Calculated properties

- Ag2Te2Se (space group P-1): r2SCAN+rVV10 density of states at the Fermi level with spin-orbit coupling 0.16 per eV per atom